Computed values

formula, space group, system, method, remark, lowest plasmon excitation energy (polarization-averaged or polarized along the best-conducting direction) [eV]
hexagonal intermetallic ZrNi3Ga2, "P6/mmm, #191", -, "r2SCAN, for the best-conducting or the mean polarisation", above a zero of ε1 at 2.59 eV that is too damped to count, 15.87
tetragonal manganese gallium germanide (MnGaGe), "P4/nmm, #129", -, "r2SCAN, for the best-conducting or the mean polarisation", above a zero of ε1 at 0.97 eV that is too damped to count, 15.83
orthorhombic titanium zinc oxide (Ti2ZnO), "Cmcm, #63", -, "r2SCAN, for the best-conducting or the mean polarisation", above a zero of ε1 at 0.50 eV that is too damped to count, 15.04
orthorhombic hafnium aluminum carbide (Hf3AlC), "Cmcm, #63", -, "r2SCAN, for the best-conducting or the mean polarisation", above a zero of ε1 at 1.68 eV that is too damped to count, 17.92
tetragonal intermetallic HgCd4, "I4/mmm, #139", -, "r2SCAN, for the best-conducting or the mean polarisation", -, 8.01
Cr2VTe4, C2/m, -, "r2SCAN+rVV10, for the best-conducting or the mean polarisation", above a zero of ε1 at 0.41 eV that is too damped to count, 17.63
orthorhombic vanadium oxide (V6O13), "Fmmm, #69", -, "r2SCAN, for the best-conducting or the mean polarisation", above a zero of ε1 at 0.83 eV that is too damped to count, 10.18
YNi2B2C, I4/mmm, "wavelength: 633, thickness: 10", "PBEsol, for the best-conducting or the mean polarisation", above a zero of ε1 at 2.30 eV that is too damped to count, 15.42
orthorhombic intermetallic FeIr5Al6, "Cmmm, #65", "wavelength: 633, thickness: 10", "r2SCAN, for the best-conducting or the mean polarisation", above a zero of ε1 at 1.12 eV that is too damped to count, 23.97
tetragonal protactinium arsenide (PaAs2), "P4/nmm, #129", -, "r2SCAN+rVV10, for the best-conducting or the mean polarisation", above a zero of ε1 at 0.96 eV that is too damped to count, 17.87
trigonal intermetallic Fe5Co6Al, "P-3m1, #164", -, "r2SCAN, for the best-conducting or the mean polarisation", above a zero of ε1 at 1.90 eV that is too damped to count, 16.51
rhombohedral SnAsTe3, "R3m, #160", "wavelength: 633, thickness: 10", "r2SCAN, for the best-conducting or the mean polarisation", above a zero of ε1 at 0.45 eV that is too damped to count, 16.62
hexagonal scandium titanium boride (ScTiB4), "P6/mmm, #191", -, "r2SCAN+rVV10, for the best-conducting or the mean polarisation", above a zero of ε1 at 1.24 eV that is too damped to count, 21.34
orthorhombic scandium chromium carbide (Sc2CrC3), "Pbam, #55", -, "r2SCAN, for the best-conducting or the mean polarisation", above a zero of ε1 at 1.79 eV that is too damped to count, 14.92
tetragonal Ca7Sb3N2, "I4/mmm, #139", -, "r2SCAN, for the best-conducting or the mean polarisation", above a zero of ε1 at 1.09 eV that is too damped to count, 13.00
orthorhombic LaGeSi, "Imma, #74", -, "r2SCAN, for the best-conducting or the mean polarisation", above a zero of ε1 at 2.64 eV that is too damped to count, 14.25